Simulation summary

compound	system	functional	remark	result
gaseous YPhCl2	name: dichloro(phenyl)yttrium	ωB97M-V//ωB97X-D3(BJ)	not checked against measurements	vertical ionization potential 9.34 eV; first adiabatic ionization energy (cation relaxes to a rearranged structure) 7.77 eV; electron affinity at the fixed neutral geometry 0.84 eV; adiabatic electron affinity (rearranged anion) 1.17 eV; anion vertical detachment energy (after anion rearrangement) 1.39 eV
gaseous La(NMe2)2(OH)	name: bis(dimethylamido)(hydroxo)lanthanum	CCSD(T)//ωB97X-D3(BJ)	not checked against measurements	vertical ionization potential 7.34 eV; adiabatic ionization energy (AIE) 6.61 eV; electron affinity at the fixed neutral geometry 0.23 eV; adiabatic electron affinity (AEA) 0.42 eV; anion vertical electron detachment energy (VEDE) 0.53 eV
gaseous BMe2(dmae)	name: (2-dimethylaminoethoxy)dimethylborane	B2GP-PLYP-D3(BJ)//ωB97X-D3(BJ)	not checked against measurements	vertical ionization potential 8.68 eV; ionization energy (adiabatic, cation in loosely held pieces) 7.55 eV
gaseous Sn(vinyl)3	name: trivinyltin	CCSD(T)//ωB97X-D3(BJ)	not checked against measurements	vertical ionization potential 7.18 eV; adiabatic ionization energy (AIE) 6.24 eV; electron affinity at the fixed neutral geometry 1.33 eV; adiabatic electron affinity (AEA) 2.02 eV; anion vertical electron detachment energy (VEDE) 2.57 eV
gaseous Nb(SiMe3)F4	name: tetrafluoro(trimethylsilyl)niobium	r2SCAN-D4//ωB97X-D3(BJ)	not checked against measurements	vertical ionization potential 8.88 eV; first adiabatic ionization energy (cation relaxes to a rearranged structure) 7.25 eV; electron affinity at the fixed neutral geometry 0.70 eV; adiabatic electron affinity (AEA) 1.56 eV; anion vertical electron detachment energy (VEDE) 2.10 eV
gaseous NbCl5(NHMe2)	name: pentachloro(dimethylamine)niobium	r2SCAN-D4//ωB97X-D3(BJ)	not checked against measurements	vertical ionization potential 9.82 eV; ionization energy (adiabatic, cation in loosely held pieces) 8.53 eV; electron affinity at the fixed neutral geometry 2.23 eV; adiabatic electron affinity (AEA) 2.66 eV; anion vertical electron detachment energy (VEDE) 2.77 eV
gaseous Cu(acac)(py)	name: (acetylacetonato)(pyridine)copper	B2GP-PLYP-D3(BJ)//ωB97X-D3(BJ)	not checked against measurements; the double hybrid and the other functionals disagree	vertical ionization potential 7.47 eV; adiabatic ionization energy (AIE) 6.96 eV
gaseous SbMe2(NEtMe)	name: (ethylmethylamido)dimethylantimony	r2SCAN-D4//ωB97X-D3(BJ)	not checked against measurements	vertical ionization potential 7.47 eV; adiabatic ionization energy (AIE) 6.86 eV
gaseous BCl2(NiPr2)	name: dichloro(diisopropylamino)borane	ωB97M-V//ωB97X-D3(BJ)	-	vertical ionization potential 9.18 eV